Calculated properties

Formula & Case & Method & Remark & Energy change on moving the solute from a substitutional site in bulk Mo to the segregation site [eV] \\
\hline
sigma-9 (221)[1-10] symmetric tilt grain boundary in bcc Mo containing Ru & solute swapped for a Mo atom 0.8 Å from the plane of the boundary, one per 0.89 nm² of boundary area & r²SCAN & this method missed its lab check & -1.26 \\